First-principles data

Task: estimate the RPBE//rev-vdW-DF2 result for CH3C(CH2)C(CH3)CHO* → CH3C(CH)C(CH3)CHO* + H* on Ru(10-15).
Answer: forward activation barrier from the adsorbed reactant 0.95 eV

Q: What does RPBE on r²SCAN geometries give for slip by 1/3[1-100] on (0001) in Os (space group P63/mmc) (under 2% tensile biaxial strain in the plane) (remark: not checked against measurements)?
A: The unstable stacking fault energy γ_usf with relaxation only normal to the slip plane is 1258 mJ/m² and the generalized stacking fault energy (GSFE) at the end of the slip path, relaxed only normal to the fault plane is 807 mJ/m².

Q: What does DFT (r2SCAN) give for molecular O2 trapped interstitially in an amorphous In/Ga/Zn oxide, In:Ga:Zn = 5:1:3 (charge 0, as a triplet O2 molecule, with O bonded to Zn at 2.47 Å, In at 2.64 Å, and O bonded to Zn at 2.40 Å) (remark: a learned potential made the glass)?
A: The O–O bond distance is 1.227 Å, the harmonic wavenumber of the highest localised defect vibration (host immobilised) is 1387 cm-1 and the Bader charge averaged over those O atoms is -0.14 e.

Q: What does r²SCAN+rVV10 give for polar orthorhombic (Pca21) HfO2 with Gd on 6.25% of the cation sites and compensating vacancies on 1.56% of the O sites ((111)-oriented film, ε = +2% (biaxial), one Hf30Gd2O63 special quasirandom structure, monodomain, x1 along the long cell axis, x3 along P referenced to fluorite) (remark: not checked against measurements)?
A: The elastic stiffness constant C11 is 299 GPa, the elastic stiffness constant C22 is 372 GPa, the elastic stiffness constant C33 is 371 GPa, the elastic stiffness constant C23 is 110 GPa, the elastic stiffness constant C13 is 79 GPa and the elastic stiffness constant C12 is 107 GPa.

Task: estimate the PBEsol ΔSCF on r²SCAN+rVV10 geometries result for a surface Al atom (bonded to 6 Ni and 3 Al, and to F of the adsorbate; 0.1 Å above the adsorbate-free surface's top heavy atom) beside reacted CF2 (split into CF (on Al and Ni) and F (on Al)) on bare NiAl(110) (coverage 1.08 per nm²) (remark: its lab check passed, but had no case like this; other products may be lower).
Answer: XPS chemical shift of Al 2p3/2 from the substrate component 0.46 eV

Task: estimate the r²SCAN + Boltzmann transport result for one chlorine atom per cell adsorbed on MnP-type PdSi(010) (slab cell with in-plane area A = 137 Å^2) (remark: this method missed its lab check on pure metals).
Answer: fraction of drift momentum lost in surface scattering, 1 - p (0 if specular) 0.627, current-direction-averaged slope of film resistivity versus inverse thickness per surface, thick-film limit 14.41 μΩ cm nm, surface-scattering contribution to the resistivity–thickness product per surface, thick-film limit, current along [100] 11.84 μΩ cm nm, surface-scattering contribution to the resistivity–thickness product per surface, thick-film limit, current along [001] 16.97 μΩ cm nm, per-defect diffuse scattering cross section 24.5 Å² and increase in ρt over the clean surface, normalized to 1 defect per nm² 5.62 μΩ cm nm

Q: What does DFT (r2SCAN) give for an In atom (bonded to 6 O; 2.91 Å from the defect) at interstitial H (charge -1; as a hydroxyl; nearest metals Ga at 2.4 Å, In at 2.7 Å, Ga at 2.7 Å, In at 2.9 Å and Ga at 3.2 Å) in a-InGaZnO4 obtained at a quenching rate of 3 K ps⁻¹ (remark: such values missed their lab check, which had only other elements; a learned potential made the glass; it may ionize in a larger cell; metals trap two of the electrons, and in HSE06 such forms are almost never as stable as charge +1)?
A: The QCC C_Q for In-115 is 163 MHz and the η (EFG) is 0.22.

Task: estimate the rev-vdW-DF2 result for the reaction SiI3OC(CH3)(CHC(CH3)(O))* → SiI2OC(CH3)(CHC(CH3)(O))* + I* on Si-terminated MnP-type RhSi(011) (axes b < a < c).
Answer: TS Si···I distance (bond cleavage) 3.41 Å, absolute value of the transition-state imaginary frequency, frozen slab 26 cm-1, net Bader charge of the adsorbate at the transition state -1.85 e and zero-point vibrational energy correction to the forward reaction barrier -0.03 eV

Q: What does DD-r²SCAN give for a Mo(i) center in monoclinic HfO2 (space group #14) (total magnetic moment 1 μB for q = +3 and 2 μB for q = +2, metastable configuration at q = +3)?
A: The ΔQ (+3/+2) is 1.97 amu^½ Å and the max. atomic displacement, +3/+2 is 0.10 Å.

Q: What does r²SCAN+rVV10 give for near-interface regular Hf–O bond, a-HfO2 on a-InGa3Zn2O8 (3.0 Å into the amorphous HfO2 from interface 1, total charge 0, reaction: Hf-O + H2 → Hf-H + H-O) (remark: one path at one site in one model; the products have a lower arrangement; not checked against measurements)?
A: The reverse activation energy is 0.26 eV.

Task: estimate the r²SCAN+rVV10 on rescaled rev-vdW-DF2 geometries result for one As atom filling a single Nb vacancy 0.7 Å beneath the Si-terminated (10-12) facet of NbSi2 (off-site relaxation of As) (remark: the same calculation in rev-vdW-DF2 missed its lab check on pure metals; reference state: metastable, as a structure with a displaced host atom lies lower).
Answer: segregation energy E_seg with respect to the same type of site at a depth of 4.1 Å (negative if this site is favoured) -2.99 eV

Task: estimate the r²SCAN+rVV10 result for a zero-bias MIM junction of FE Hf0.5Zr0.5O2(111) (Pca2_1) with Ru(0001) on both sides (10 cation planes thick, ordered alloy, hcp Ru strained to fit the film, abrupt single-domain model, polarization counted from cubic fluorite, planes counted from the interface that the polarization points away from) (remark: not checked against measurements).
Answer: Bader charge averaged over the cations in cation plane 7 2.67 e, Bader charge averaged over the cations in cation plane 8 2.67 e, Bader charge averaged over the cations in cation plane 9 2.67 e and Bader charge averaged over the cations in cation plane 10 2.52 e